Simulation summary

* Na2WO4 (sodium tungstate) (space group C2/c), gap: G0W0: G0W0@r²SCAN calculated least direct gap by G0W0, before the exciton 6.47 eV
* Na7S2Cl3 (space group P3m1): r²SCAN+rVV10 largest coupling of a longitudinal thickness vibration 12.3 %, largest longitudinal piezoelectric strain coefficient 19.6 pC/N, largest longitudinal piezoelectric stress coefficient 0.55 C/m², largest longitudinal piezoelectric voltage coefficient 256.2 mV m/N, hydrostatic piezoelectric coefficient 12.5 pC/N, largest piezoelectric shear coefficient 19.1 pC/N